r²SCAN gives a Zn atom (with a share of the trapped electrons; neighbours O at 1.94, 1.95 and 2.01 Å; nearest metal In at 2.56 Å; 3.58 Å from the defect) at interstitial H (charge -1; as a hydroxyl; nearest metals Zn at 2.3 Å, Zn at 2.4 Å, Ga at 2.6 Å, Zn at 2.6 Å and In at 3.0 Å) in non-crystalline In–Ga–Zn oxide with [In]:[Ga]:[Zn] = 1:3:6 (remark: a learned potential made the glass; metals trap two of the electrons, and in HSE06 such forms are almost never as stable as charge +1; includes a lasting rearrangement of the glass) a number of s electrons gained within the atom's sphere on introducing the defect of 0.05.
optB86b-vdW predicts that a 0°-aligned GaS bilayer with one layer shifting laterally from AbbA BccB to AbbA CaaC registry (biaxially strained by -2%, stacking written from the bottom layer up, anion sites capitalized) (remark: not checked against measurements; this method probably binds layers somewhat too strongly) has a binding energy per area between adjacent layers of 19.42 meV/Å², an energy barrier for interlayer sliding of 12.15 meV per unit cell and an area-normalized sliding barrier of 1.133 meV/Å².
r²SCAN + harmonic transition-state theory predicts that O_i diffusion in Mo2C (dimolybdenum carbide) (Pbcn) (along [001], the fastest diffusion direction, p(H2O) = p(H2) = 1 bar, assuming a dilute solution and no compound formation) (remark: not checked against measurements; the lowest interstitial has a host atom off its site, which may take a high barrier to reach; in the undisturbed crystal it would dissolve less, bind to vacancies more strongly and perhaps move faster; reaching this path from the most stable site may cost more) has a log10 permeability in atoms/(m·s) at 100 °C of -16.4, a log10 permeability in atoms/(m·s) at 400 °C of -0.3 and a log10 permeability in atoms/(m·s) at 800 °C of 7.4.
LAK on r²SCAN geometries gives a Ga atom (neighbours O at 1.81, 1.93, 1.99 and 2.32 Å; H at 1.68 Å; nearest metal Zn at 3.10 Å; 1.68 Å from the defect) at an O vacancy holding one H (charge 0; as H on metal; the missing O was bonded to 3 Ga; nearest metals Ga at 1.7 Å, Ga at 1.9 Å, Ga at 2.2 Å, Ga at 3.0 Å and Zn at 3.4 Å) in non-crystalline InGaZnO4 formed by cooling at 3 kelvin per picosecond (remark: not checked against measurements; a learned potential made the glass; the isotropic part lacks core polarization; this form is never the stable one in HSE06) a ⁶⁹Ga isotropic hyperfine coupling constant of 454 MHz, a smallest-magnitude principal component of the ⁶⁹Ga HFC tensor of 425 MHz, a ⁶⁹Ga hyperfine coupling Ayy (intermediate-magnitude principal value) of 426 MHz and a largest-magnitude ⁶⁹Ga A-tensor principal component of 510 MHz.
r²SCAN+rVV10 with HSE06 band edges predicts that Rh on Cd's site in zinc-blende CdTe (F-43m) (with the pure elements as reservoirs) (remark: not checked against measurements) has a defect formation energy at mid-gap of 2.10 eV and a most stable charge state with the Fermi level at midgap of 0.00 e.
LAK + Landauer transport gives Ru at the Σ7(321)[-111] symmetric tilt GB in fcc Ir (substitutional at Ir site, 3.62 solute atoms/nm²) (remark: the same calculation in r2SCAN missed its lab check on pure metals' clean boundaries; the solute hardly binds there; the solute's site lies off the boundary plane; may not be converged) a solute contribution to the specific grain boundary resistance of 0.066 fΩ m², a RA product of 0.883 fΩ m², a mean reflection coefficient for electrons of 63.5 % and a Landauer G/A of 0.7198 ×10¹⁵ S/m².
r²SCAN+rVV10 predicts that the reaction Ni(acnac)* + Cl* + Hacnac(g) → Ni(acnac)2* + HCl(g) (acnac = 4-iminopent-2-en-2-olate) at a top Ni atom (originally bonded to 5 Cl) on NiCl2 surface with (10-14) orientation (surface area of 1.44 nm² per cell) (remark: not checked against measurements) has a reaction energy ΔE for taking up the ligand of 0.12 eV.
r²SCAN predicts that Au at the B position (Au_B) in Al7BN8 (Cm) (ordered phase of the alloy) (remark: the spin is unsure) has a number of unpaired electrons in the +2 charge state of 2, a number of unpaired electrons in the -1 charge state of 1, a number of unpaired electrons in the -2 charge state of 0.0, an on-site magnetic moment of Au in the +2 charge state, integrated over the PAW sphere of 0.39 μ_B and an on-site magnetic moment of Au in the -1 charge state, integrated over the PAW sphere of 0.34 μ_B.
rev-vdW-DF2 predicts that an adsorbed Cl atom on the Si-terminated NbSi2(10-12) surface precovered with 16.3 F atoms/nm² (in-plane cell area 1.53 nm²) (remark: the surface itself rearranges; the layer has a lower arrangement that the search missed; may include a further rebuilding of the surface) has a nearest-neighbour Cl_ads–Si_surf distance of 2.06 Å.
optB88-vdW//rev-vdW-DF2 gives CH2OH adsorbed on Rh(211) precovered with 1.7 (Cp) per nm² (1.78 nm² cell) (remark: the same calculation in rev-vdW-DF2 missed its lab check on clean surfaces; the search may have missed a lower arrangement of the layer; the clean surface's cell may differ in width) a ΔΔE_ads vs. clean surface (positive = weaker binding) of 0.09 eV.
optB88-vdW//rev-vdW-DF2 predicts that the reaction W(CH3)6(g) + 3 chd(g) → W(s) + 3 C6H6(g) + 6 CH4(g) (chd: 1,3-cyclohexadiene) (remark: this method missed its lab check, putting depositions too far uphill) has a reaction energy without zero-point or thermal corrections of -7.68 eV, a Gibbs free energy of reaction at 200 °C and 1 bar partial pressure of each gas of -10.73 eV, a Gibbs free energy of reaction at 300 °C and 1 bar partial pressure of each gas of -11.32 eV and a Gibbs free energy of reaction at 400 °C and 1 bar partial pressure of each gas of -11.91 eV.
HSE06 gives Os at the Ga position (Os_Ga) in β-gallium oxide (C2/m) (Ga site with O coordination number 6 and average bond distance 2.00 Å, supercell moment 3 μB for charge +2, 2 μB for charge +1) (remark: the host also self-traps holes; such energies were too low in their lab check) an Eem^vert (h⁺ capture, initial q = +1) of 1.02 eV and a Franck-Condon photoionization energy for hole release from charge +2 of 2.76 eV.
r²SCAN+rVV10 predicts that a Ge monomer on Zr(0001) (remark: this method missed its lab check on barriers; the slab's magnetism may be an artefact) has an activation energy for adatom hopping along the easiest direction of 0.114 eV.
r²SCAN gives hydrogen interstitial (H_i) in amorphous In-Sn oxide with In:Sn = 9:1 (153-atom supercell, sample 6, EF at the CBM, referenced to ½H2) (remark: a learned potential made the glass; not checked against measurements) a formation energy of the energetically most favourable site, charge +1 of -1.98 eV and a lowest formation energy over sites at charge -1, considering only hydride configurations at -1 of 1.40 eV.
optB88-vdW//rev-vdW-DF2 predicts that Me-amd transfer from adsorbed Al(N(CH3)2)2(Me-amd) to the Al/Ru-terminated RuAl(110) surface (leaving adsorbed Al(N(CH3)2)2) (Me-amd: N,N'-dimethylacetamidinate) (remark: the same calculation in rev-vdW-DF2 missed its lab check) has an activation barrier relative to the adsorbed reactant of 0.29 eV and a transition-state energy relative to the gas-phase reactant of -2.36 eV.
r²SCAN with half a core hole gives an O atom (of a hydroxyl; neighbours Zn at 1.99 Å (which has 4 O), Zn at 2.00 Å (5 O), Zn at 2.07 Å (5 O); H at 1.008 Å; 1.01 Å from the defect) at interstitial H (charge +1; as a hydroxyl; nearest metals Zn at 2.4 Å, Zn at 2.5 Å, Zn at 2.5 Å, Zn at 2.6 Å and Zn at 2.8 Å) in amorphous Ga-Zn oxide (Ga:Zn = 1:5) (1 eV broadening, energy scale calibrated to ZnO's measured peak) (remark: not checked against measurements; a learned potential made the glass; includes a lasting rearrangement of the glass) an O K-edge absorption intensity at the top of peak 1 of 3 (as a cross section) of 0.88 Mb, an O K-edge XAS peak cross-section (peak 2 of 3) of 0.98 Mb and an O K-edge XANES peak cross-section (peak 3 of 3) of 1.12 Mb.
HSE06 predicts that In on Si's site next to Se on Si's site in diamond cubic Si (Fd-3m) (charge 0, spin 1/2, about C3v symmetry, nucleus: Si with 4 Si at 2.36 Å, 3.71 Å from the atom with the most spin, mean of 6 alike) (remark: probably depends on the cell's size; the isotropic part lacks core polarization) has an isotropic part of the ²⁹Si hyperfine tensor of -17.1 MHz and an axial spin-dipolar term b of the ²⁹Si A-tensor (A∥ = a_iso + 2b) of -0.86 MHz.
r²SCAN+rVV10//rev-vdW-DF2 gives Ti(N(CH3)2)2Cl2 adsorbed on Al-terminated γ-TiAl(110) precovered with 5.8 C2H5 per nm² (in-plane cell area 1.37 nm²) (remark: the same calculation in rev-vdW-DF2 missed its lab check on clean surfaces; the surface itself rearranges; may include a further rebuilding of the surface; the slab's lower magnetic state isn't used) an adsorption energy E_ads (negative = bound) of -0.60 eV.
GGA-PBEsol gives polar orthorhombic ZrO2 (No. 29) with 3.12% of the anions replaced by N and 1.56% of the O sites vacant to balance charge (Zr32O61N2 supercell in its lowest-energy orientation, clamped to the -2% biaxially strained (111) plane of the polar phase) (remark: not checked against measurements) an energy referenced to the polar Pca21 film of 0.0 meV per formula unit.
ωB97M-V/SMD//B3LYP-D4 with 12 explicit outer waters gives aqueous [Ce(C3H2O4)(OH)(H2O)4]⁺ (pentagonal bipyramidal, singlet, ligand bound by 2 carboxyl O; ligand, in any protonation state: malonate) a summed IAO partial charge of the outer waters of 0.45 e.
rev-vdW-DF2 predicts that the band of the O-H stretch of hydrogen-bonded OH bonded to Si (the higher in wavenumber of 2 such; one mode per cell) at the reacting site before the step O-Mo(NMe2)3* → O-MoH(NMe2)2* + MeN=CH2 (earlier: Mo(NMe2)4 binds at O-H and loses NMe2 as HNMe2) on α-cristobalite SiO2(101) surface with 4.9 single silanol groups per nm² (in-plane cell area of 1.6 nm²) has a ⟨d⟩ of the stretching bonds of 0.990 Å.
HSE06 gives interstitial Ru in 4H-SiC (P63mc) (4H polytype, charge -1, spin 1/2, about C1 symmetry, nucleus: Ru with 4 C at 2.00 to 2.17 Å and 6 Si at 2.16 to 2.48 Å, part of the defect and with the most spin) (remark: transition-metal guests' couplings missed their lab check; the orbital term is left out, and may be large) a weakest principal component of the ruthenium-101 hyperfine interaction of 5.40 MHz, an A(¹⁰¹Ru) principal component of intermediate magnitude of 42.2 MHz, a ¹⁰¹Ru A-tensor eigenvalue with the largest absolute value of 70.1 MHz and an A_iso core-polarization term for ¹⁰¹Ru of 8.89 MHz.
PBEsol on r²SCAN geometries predicts that K diffusing by the vacancy mechanism in Al3Ru2 (I4/mmm) (Al-site substitutional–vacancy pair, vacancy also on the Al site) (remark: not checked against measurements) has a solute–vacancy binding energy (positive = attractive) of 1.01 eV.
G0W0@ωB97X-D3(BJ)//ωB97X-D3(BJ) gives gaseous Ga(MeCp) (name: (methylcyclopentadienyl)gallium) (remark: not checked against measurements) a binding energy of occupied level 14 counted down from the HOMO, degenerate levels counted once of 22.3 eV, a binding energy of occupied level 15 counted down from the HOMO, degenerate levels counted once of 24.0 eV, a binding energy of occupied level 16 counted down from the HOMO, degenerate levels counted once of 24.9 eV, a binding energy of occupied level 17 counted down from the HOMO, degenerate levels counted once of 25.1 eV and a binding energy of occupied level 18 counted down from the HOMO, degenerate levels counted once of 27.0 eV.
r²SCAN on r²SCAN+rVV10 geometries predicts that one N2 molecule in amorphous-phase ZrSiO4 (lowest-energy solute site in one amorphous cell, centred 2.61 Å from the nearest atom of the solute-free host, minimum solute–host separation r(N–O) = 2.65 Å) (remark: not checked against measurements; a learned potential made the glass) has a ΔE_sol (free gas → dissolved state, negative if exothermic) of 0.09 eV.
PBE0-D3(BJ)/SMD//B3LYP-D4 predicts that the wet-chemical oxidation of the Ge-Ge bond in a Ge(GeH3)(OH)F-GeH3 cluster representing germanium by aqueous PAA (peracetic acid) (stepwise oxidative pathway, 1 M etchant, 3 added explicit waters) (remark: this method missed its lab check) has a free energy of the pre-reaction complex with respect to the isolated reactants at 25 °C of 15.5 kJ/mol, a G_rel of the 1st TS (Ge–O formation with 3-fold H transfer, 25 °C, separated reactants as reference) of 49.8 kJ/mol, a Gibbs energy of the addition intermediate at 25 °C measured from the isolated reactants of 43.2 kJ/mol, a free energy of the second transition state (Ge–O bond forming, Ge–Ge and O–O bonds breaking, hydrogen transfer) with respect to the isolated reactants at 25 °C of 85.5 kJ/mol and a G_rel of the product complex (25 °C, reference: infinitely separated reactants) of -353.3 kJ/mol.
DD-r²SCAN + one-dimensional multiphonon theory with HSE06 coupling predicts that the vacancy-Te pair (V_Ga–Te_As) in ZB gallium arsenide (spin-polarized, total moment 1 μB at charge state -1 and 0 μB at charge state -2) (remark: from an extrapolated curve; other routes probably dominate; such values missed their lab check badly, and real capture can be far faster) has a σn(T = 300 K) for direct multiphonon capture of an electron at a defect of charge -1 of 4e-20 cm².
r²SCAN molecular dynamics predicts that one impact of a neutral 25 eV H atom on reconstructed a-Al2O3 surface with F (at normal incidence onto a 0 K slab, aimed 0.1 Å from the highest Al, flight line 0.84 Å from F (1.3 Å above the top) and 0.10 Å from Al (at the top), depth below the top host atom, heights above it negative) (remark: one trajectory, not a mean; a learned potential made the glass) has a projectile depth at 5.6 fs of -0.67 Å, a projectile depth at 6.6 fs of -0.87 Å, a projectile depth at 8.6 fs of -1.78 Å, a projectile depth at 10.5 fs of -2.70 Å, a projectile depth at 11.5 fs of -3.16 Å and a projectile depth at 13.4 fs of -4.07 Å.
r²SCAN molecular dynamics predicts that the Te recoil in Sb2Te3 (antimony telluride) (tetradymite structure, PKA bonded to 3 Sb, 140-atom supercell at 0 K, r2SCAN+rVV10 lattice, recoil along [0.09 0.91 -1 0.08], 16° from the nearest bond direction, impact parameter 0.8 Å with the Sb atom 2.9 Å ahead) has a maximum kinetic energy of any atom other than the PKA at a recoil energy of 6.91 eV of 3.6 eV, a maximum kinetic energy of any atom other than the PKA at a recoil energy of 11.9 eV of 6.6 eV, a maximum kinetic energy of any atom other than the PKA at a recoil energy of 14.3 eV of 8.1 eV, a maximum kinetic energy of any atom other than the PKA at a recoil energy of 15.7 eV of 8.9 eV and a maximum kinetic energy of any atom other than the PKA at a recoil energy of 17.2 eV of 9.9 eV.
TASK on r²SCAN geometries gives α-Ga2O3 (R-3c) doped with Ti on 6.25% of the Ga sites (2.6×10²¹ cm⁻³) (neutral dopant array, unrelaxed cell (undoped r2SCAN lattice), site symmetry 1, SOC off) (remark: not checked against measurements; another form is close in energy, and other methods may prefer it) a centroid of the second-lowest majority-spin Ti d band in the conduction band, measured from the valence band maximum of 7.34 eV, a bottom of the second-lowest Ti d level in the conduction band in the majority-spin channel, referenced to the valence band maximum of 6.92 eV, a maximum energy of the second-lowest majority-spin Ti d level within the conduction band above the VBM of 7.95 eV, a fractional occupancy of the second-lowest Ti d-derived level in the conduction band, majority spin of 0.0 % and a Ti projection of the second-lowest majority-spin Ti d-like band in the CB of 55 %.
RPBE//rev-vdW-DF2 gives chd adsorbed on Mo(110) precovered with 2.3 (Cp) per nm² (1.75 nm² cell, chd: 1,3-cyclohexadiene) (remark: the same calculation in rev-vdW-DF2 missed its lab check on clean surfaces) an adsorption energy E_ads (negative = bound) of 0.10 eV.
r²SCAN ΔSCF predicts that the nearest metal to an H on metal at interstitial H (charge -1) in amorphous Ga-Zn oxide (Ga:Zn = 1:1) (remark: not checked against measurements; a learned potential made the glass; without the cell's charged background, about 0.2 eV higher per unit of positive charge; some sites aren't minima in HSE06; some sites include a lasting rearrangement of the glass; most sites probably have a lower form) has a mean shift in Zn 2p core-electron binding energy (ΔCEBE) across 25 sites where the atom is zinc, measured from that element's average in the defect-free film of -0.05 eV, a lowest shift in Zn 2p core-electron binding energy (ΔCEBE) among 25 zinc sites, measured from the zinc mean in the defect-free film of -0.55 eV, a highest zinc 2p binding-energy shift among the 25 sites occupied by zinc, with that element's mean in the defect-free film taken as zero of 0.54 eV, a mean core-level binding-energy shift ΔEB of Zn 2p (17 sites bonded to 3 O and 1 H, zero at the Zn average of the defect-free film) of 0.05 eV and a mean core-level binding-energy shift ΔEB of Zn 2p (8 sites bonded to 4 O and 1 H, zero at the Zn average of the defect-free film) of -0.26 eV.